5-atom Ti cluster on α-SiO2(101) (cristobalite) with a surface F density of 4.9 nm⁻², lowest-energy structure found, unreacted with the surface
functional: r²SCAN+rVV10
remark: this method missed its lab check; rests on an intact structure that is metastable against reacting with the surface
island binding energy per atom with respect to well-separated adatoms (> 0 if bound): 2.42 eV
E_f/atom, referenced to the bulk metal: 2.20 eV
binding energy per atom relative to free atoms (positive = bound): 2.67 eV
energy required to break up into separate 3- and 2-atom clusters on the surface: 3.09 eV

6-atom Ag cluster on Si(100)-(2×1):H with one H on each dimer atom, lowest-energy structure found, unreacted with the surface
functional: HSE06+D3(BJ)//r²SCAN+rVV10
remark: the same calculation in r2SCAN+rVV10 missed its lab check; rests on an intact structure that is metastable against reacting with the surface
island binding energy per atom with respect to well-separated adatoms (> 0 if bound): 0.67 eV
binding energy per atom relative to free atoms (positive = bound): 1.75 eV
energy required to break up into separate 4- and 2-atom clusters on the surface: 0.86 eV

5-atom Ru cluster on the TiN(111) surface terminated with a monolayer of O substituting for the next N layer, lowest-energy structure found, unreacted with the surface
functional: RPBE
remark: the same calculation in r2SCAN+rVV10 missed its lab check; an idealized termination
island binding energy per atom with respect to well-separated adatoms (> 0 if bound): 1.32 eV
energy required to detach a single atom from the cluster onto the bare surface as an isolated adatom: 2.31 eV
E_f/atom, referenced to the bulk metal: 2.55 eV
binding energy per atom relative to free atoms (positive = bound): 3.42 eV

a 4-atom Ag cluster on hydroxylated α-Al2O3(0001), with 15.3 bridging OH per nm², lowest form found, unreacted with the surface
functional: GGA-PBEsol
remark: the same calculation in r2SCAN+rVV10 missed its lab check
island binding energy per atom with respect to well-separated adatoms (> 0 if bound): 1.20 eV
energy required to detach a single atom from the cluster onto the bare surface as an isolated adatom: 1.94 eV
E_f/atom, referenced to the bulk metal: 1.44 eV
binding energy per atom relative to free atoms (positive = bound): 1.65 eV
energy required to break up into separate 2- and 2-atom clusters on the surface: 0.96 eV